DFT results

Crystal & Space group & Case & Theory & Electrons' deformation potential [eV] \\
\hline
InTl$_3$Se$_4$ & #121 & temperature: 600, bands: hse06, carriers: electrons, doping: 19 & strained cells' levels (r2SCAN, without spin-orbit coupling) & 1.2 \\
In$_7$Tl$_6$KS$_{14}$ & #148 & temperature: 600, bands: hse06, carriers: electrons, doping: 19 & strained cells' levels (r2SCAN, without spin-orbit coupling) & 2.0 \\
AuRa$_2$P & #225 & temperature: 600, bands: hse06, carriers: electrons, doping: 19 & strained cells' levels (r2SCAN, without spin-orbit coupling) & 3.4 \\
AlCsSb$_4$ & #62 & temperature: 600, bands: hse06, carriers: electrons, doping: 19 & strained cells' levels (r2SCAN, without spin-orbit coupling) & 3.8 \\
chalcopyrite CuBTe$_2$ & - & temperature: 900, bands: hse06, carriers: electrons, doping: 19 & strained cells' levels (r2SCAN, without spin-orbit coupling) & 2.2 \\
NaCu3HfSe4 & P-43m & temperature: 900, bands: hse06, carriers: electrons, doping: 19 & strained cells' levels (r2SCAN, without spin-orbit coupling) & 3.1 \\
SnGaInCdO$_6$ & #146 & temperature: 300, bands: hse06, carriers: electrons, doping: 19 & strained cells' levels (r2SCAN, without spin-orbit coupling) & 7.1 \\
Te$_4$S & #5 & - & strained cells' levels (r2SCAN, without spin-orbit coupling) & 2.0 \\